Simulation summary

compound  space group  case  theory  remark  result  measured
Zr3InN  Pm-3m  -3% uniaxial strain along [001]  r2SCAN  -  density ρ 7.284 g/cm^3; average nearest-neighbour interatomic distance 2.424 Å; d_min(N–first shell) 2.187 Å; longest N bond length in the first coordination shell 2.290 Å; average lateral strain 1.581 %  -
tetragonal Fe₂S₆Te  P4₂/mnm, tetragonal  -  LDA  -  net magnetization 0.50 Bohr magnetons per atom  -
monoclinic Hf₂Te  C2/m, monoclinic  +1% biaxial strain in the (001) plane  PBEsol  -  volume per atom 23.4 A^3/atom  -
Fe4CoNi15  P4/mmm  -  HSE06  -  DOS near E_F (about ±0.4 eV) 0.254 states/eV per atom; spin polarisation near the Fermi level -22.52 %; largest single-site spin moment (m_max) 3.509 μ_B  -
rhombohedral Au₅Sn  R32, rhombohedral  -3% biaxial strain in the (0001) plane  optB88-vdW  -  calculated band gap 0.00 eV  unstrained Au5Sn (R32): band gap = 0 eV (a metal, no gap)
TaMoIrRh  Pmmm  -  OFR2  -  formation energy per atom -0.42 eV atom⁻¹  -
orthorhombic silver aluminum oxide  -  +1% uniaxial strain along [010]  HSE06  -  E_onset (α = 10 μm⁻¹) 4.990 eV; R(589 nm) 9.353 %; index of refraction at 589 nm 1.881; extinction coefficient k at 589 nm 0.000; index of refraction at 193 nm 2.103; extinction coefficient k at 193 nm 0.490  -
orthorhombic AlF₅V  Immm, orthorhombic  -  LDA  -  calculated band gap 0.54 eV  -
tetragonal LuO₄Sb  I4₁/a, tetragonal  -  BLYP  doubtful: it includes the strain energy of another functional's geometry  formation energy per atom -2.18 eV atom⁻¹  -
trigonal Li₂Nb₆O₃₀Ti₇  P3, trigonal  -4.5% uniaxial strain along [1-100]  HSE06  -  electron effective mass 3.03 m_0  -
Ga6BAs7  R3m  -  GFN1-xTB (tight binding)  -  volume per atom 22.4 A^3/atom  -
monoclinic HfN₂Ru₂Ti  Pm, monoclinic  -  SevenNet-l3i5 (machine-learned potential)  -  volume per atom 12.3 A^3/atom  -